{"compound": "TaMo₅Pt₂", "space_group": "P4̄m2", "method": "PET-OMat-S (machine-learned potential)", "shear modulus (Hill average) [GPa]": 75.37, "Young's modulus (Hill average) [GPa]": 204.7, "elastic constant C11 [GPa]": 393.1, "elastic constant C12 [GPa]": 172.5, "elastic constant C13 [GPa]": 159.3, "elastic constant C33 [GPa]": 390.9}